First-principles data

Crystal  Space group  Theory  net magnetization [μB per atom]
Ba1 Ca1 Fe1 O6 Sr1  F-43m, No. 216  r2SCAN+rVV10  0.40